Calculated properties

* α-cristobalite SiO2(101) surface with 4.9 single silanol groups per nm², band of the antisymmetric Ga-C stretch of CH3 bonded to Ga (one mode per cell) at the reacting site after the step O-SiMe3* + GaMe3 → O-GaMe2* + SiMe4 (earlier: SiMe3(NMe2) binds at O-H and loses NMe2 as HNMe2), simulation cell of 1.6 nm²: PBEsol (remark: the product may have lower forms) d_avg of the bonds involved in the stretching mode 1.941 angstrom